{"formula": "ZrNb3Mn6Si2", "sg": "P3m1", "xc": "r2SCAN", "mean atomic volume [Å^3/atom]": 14.3}
{"formula": "TbInZrS5", "sg": "P21/c", "xc": "r²SCAN+rVV10", "mean atomic volume [Å^3/atom]": 21.0}
{"formula": "Zr2Cr3Ni", "sg": "Cmcm", "xc": "r2SCAN", "mean atomic volume [Å^3/atom]": 15.9}
{"formula": "BiAuO(SO4)", "sg": "P-1", "xc": "r²SCAN+rVV10", "mean atomic volume [Å^3/atom]": 15.0}
{"formula": "Ag5S3", "sg": "P-1", "xc": "r²SCAN+rVV10", "mean atomic volume [Å^3/atom]": 19.5}
{"formula": "ScMoN2", "sg": "P-1", "xc": "r2SCAN", "mean atomic volume [Å^3/atom]": 10.5}
{"formula": "Co3NiPt5", "sg": "Cmcm", "xc": "r2SCAN", "mean atomic volume [Å^3/atom]": 13.6}
{"formula": "Gd2GeO5", "sg": "P21/c", "xc": "r2SCAN", "mean atomic volume [Å^3/atom]": 13.7}
{"formula": "FeIn2Se3S", "sg": "P1", "xc": "r²SCAN+rVV10", "mean atomic volume [Å^3/atom]": 25.1}
{"formula": "ScRh3O6", "sg": "Pc", "case": "NM calculation", "xc": "r2SCAN", "mean atomic volume [Å^3/atom]": 10.4}
{"formula": "InRuO4", "sg": "I41md", "xc": "r2SCAN", "mean atomic volume [Å^3/atom]": 11.8}
{"formula": "InW2N5", "sg": "P-3", "xc": "r2SCAN", "mean atomic volume [Å^3/atom]": 15.9}